Simulation summary

compound	symmetry	system	functional	substitution energy [eV]
Sc3Al2N5	R-3m	C_{N} (site 3 of 3), 1-in-20 replacement	DFT (PBEsol)	4.2